Relaxed structures from a DFT study of O substituting for N at the Σ5 (210)[001] symmetric tilt grain boundary in rock-salt TiN

They can include metastable forms and reference structures, such as a clean host or a free molecule. Learned potentials proposed many of the starting structures, and made any amorphous part.

A slab (N103OTi104), relaxed in r2SCAN with the first 24 atoms held:
208
Lattice="8.4644 0 0 0 9.4634 0 0 0 37.59" pbc="T T F"
N 0.002 2.404 16.917
N 4.234 2.404 16.917
N 2.118 7.136 16.917
N 6.35 7.136 16.917
Ti 0.002 4.137 17.78
Ti 4.234 4.137 17.78
N 2.118 4.226 17.819
N 6.35 4.226 17.819
Ti 2.118 8.869 17.78
Ti 6.35 8.869 17.78
N 0.002 8.958 17.819
N 4.234 8.958 17.819
Ti 2.118 4.101 19.817
Ti 6.35 4.101 19.817
N 0.002 4.18 19.779
N 4.234 4.18 19.779
Ti 0.002 8.833 19.817
Ti 4.234 8.833 19.817
N 2.118 8.911 19.779
N 6.35 8.911 19.779
N 2.118 2.36 20.672
N 6.35 2.36 20.672
N 0.002 7.091 20.672
N 4.234 7.091 20.672
N 2.12 0.584 6.494
N 6.352 0.584 6.494
N 0.004 5.315 6.494
N 4.236 5.315 6.494
Ti 0.003 0.618 6.674
Ti 4.236 0.618 6.674
Ti 2.119 5.35 6.674
Ti 6.352 5.35 6.674
N 0.003 2.353 7.43
N 4.235 2.353 7.43
N 2.119 7.085 7.43
N 6.352 7.085 7.43
Ti 2.119 2.285 7.564
Ti 6.351 2.285 7.564
Ti 0.003 7.017 7.564
Ti 4.235 7.017 7.564
Ti 0.003 4.173 8.279
Ti 4.236 4.173 8.279
N 2.119 4.289 8.341
N 6.351 4.289 8.341
Ti 2.119 8.905 8.279
Ti 6.351 8.905 8.279
N 0.003 9.021 8.341
N 4.235 9.021 8.341
N 2.119 1.426 9.331
N 6.351 1.426 9.331
N 0.003 6.158 9.331
N 4.235 6.158 9.331
Ti 0.003 1.433 9.385
Ti 4.235 1.433 9.385
Ti 2.119 6.164 9.385
Ti 6.351 6.164 9.385
Ti 2.119 3.394 10.248
Ti 6.351 3.394 10.248
Ti 0.003 8.126 10.248
Ti 4.235 8.126 10.248
N 0.003 3.34 10.268
N 4.235 3.34 10.268
N 2.119 8.072 10.267
N 6.351 8.072 10.267
Ti 2.119 0.504 11.206
Ti 6.351 0.504 11.206
Ti 0.002 5.236 11.206
Ti 4.235 5.236 11.206
N 0.003 0.5 11.26
N 4.235 0.5 11.26
N 2.119 5.231 11.26
N 6.351 5.231 11.26
Ti 0.003 2.392 12.173
N 2.119 2.396 12.162
Ti 4.235 2.392 12.173
N 6.351 2.396 12.162
N 0.003 7.128 12.162
Ti 2.119 7.124 12.173
N 4.235 7.128 12.162
Ti 6.351 7.124 12.173
N 0.003 4.29 13.082
Ti 2.119 4.28 13.138
N 4.235 4.29 13.082
Ti 6.351 4.28 13.138
Ti 0.003 9.011 13.138
N 2.119 9.022 13.082
Ti 4.235 9.011 13.138
N 6.351 9.022 13.082
Ti 2.118 1.411 14.069
Ti 6.351 1.411 14.069
N 0.002 1.458 14.07
N 4.234 1.458 14.07
Ti 0.002 6.143 14.069
Ti 4.234 6.143 14.069
N 2.118 6.189 14.07
N 6.35 6.189 14.07
Ti 0.002 3.374 14.971
N 2.118 3.354 15.014
Ti 4.234 3.374 14.971
N 6.35 3.354 15.014
N 0.002 8.086 15.014
Ti 2.118 8.105 14.971
N 4.234 8.086 15.014
Ti 6.35 8.105 14.971
N 2.118 0.5 15.995
N 6.35 0.5 15.995
Ti 0.002 0.594 16.032
Ti 4.234 0.594 16.032
N 0.002 5.232 15.995
N 4.234 5.232 15.995
Ti 2.118 5.326 16.032
Ti 6.35 5.326 16.032
Ti 2.118 2.451 16.755
Ti 6.35 2.451 16.755
Ti 0.002 7.183 16.755
Ti 4.234 7.183 16.755
Ti 0.001 2.411 20.837
Ti 4.234 2.411 20.837
Ti 2.118 7.142 20.836
Ti 6.35 7.143 20.838
N 0.002 0.456 21.598
N 4.234 0.456 21.598
Ti 2.118 0.554 21.562
Ti 6.35 0.556 21.565
N 2.118 5.187 21.599
N 6.35 5.188 21.597
Ti 0.003 5.287 21.563
Ti 4.233 5.286 21.563
N 0.002 3.309 22.579
Ti 2.118 3.328 22.622
N 4.235 3.309 22.579
Ti 6.35 3.329 22.621
N 2.118 8.043 22.581
N 6.35 8.042 22.579
Ti 0.002 8.059 22.622
Ti 4.233 8.059 22.622
Ti 0.004 1.363 23.524
N 2.118 1.413 23.522
Ti 4.232 1.363 23.524
N 6.35 1.413 23.524
N 0.002 6.144 23.523
Ti 2.118 6.099 23.522
N 4.234 6.145 23.523
Ti 6.35 6.099 23.523
Ti 0 4.234 24.456
N 2.119 4.248 24.507
Ti 4.237 4.235 24.456
N 6.351 4.245 24.51
N 0.002 8.978 24.512
Ti 2.118 8.974 24.459
N 4.235 8.978 24.512
Ti 6.351 8.962 24.454
N 0.002 2.35 25.429
N 4.235 2.35 25.429
Ti 6.351 2.348 25.417
Ti 2.119 2.354 25.418
Ti 0.004 7.084 25.413
N 2.119 7.083 25.432
Ti 4.233 7.083 25.413
N 6.351 7.082 25.433
N 2.118 0.451 26.337
N 6.351 0.452 26.334
N 0.002 5.188 26.333
N 4.235 5.188 26.333
Ti 4.24 0.461 26.391
Ti 8.461 0.462 26.392
Ti 2.118 5.18 26.383
Ti 6.351 5.191 26.384
Ti 0.014 3.343 27.345
N 2.119 3.289 27.318
Ti 4.223 3.343 27.345
N 6.351 3.296 27.321
N 0.001 8.027 27.326
N 4.236 8.027 27.326
Ti 2.119 8.061 27.358
Ti 6.351 8.079 27.352
Ti 2.119 1.387 28.179
Ti 6.351 1.388 28.208
Ti 4.244 6.121 28.208
Ti 8.458 6.12 28.208
N 0.004 1.383 28.266
N 4.234 1.382 28.266
N 2.119 6.112 28.265
N 6.351 6.113 28.266
Ti 2.118 4.219 29.243
Ti 6.352 4.14 29.308
N 0.006 4.239 29.253
N 4.231 4.24 29.252
Ti 0.01 8.864 29.317
Ti 4.228 8.864 29.317
N 2.119 8.98 29.252
N 6.351 8.972 29.251
Ti 4.312 2.244 30.032
Ti 8.389 2.245 30.032
Ti 2.119 6.976 30.04
Ti 6.351 6.972 30.041
O 2.119 2.345 30.141
N 6.351 2.312 30.174
N 0.004 7.04 30.17
N 4.234 7.04 30.17
Ti 2.119 0.572 30.898
Ti 6.352 0.553 30.925
Ti 0.013 5.299 30.922
Ti 4.226 5.299 30.921
N 0.031 0.559 31.106
N 4.208 0.558 31.106
N 2.119 5.245 31.103
N 6.351 5.27 31.095
